crystal; symmetry; method; principal component of the electric field gradient at the mercury site [×10²¹ V/m²]; quadrupole asymmetry parameter for mercury; absolute value of the nuclear quadrupole coupling constant of mercury [MHz]; highest pure quadrupole resonance frequency of mercury [MHz]
Ag2HgSiSe2S2; C2, #5; r2SCAN; 23.5; 0.46; 220; 114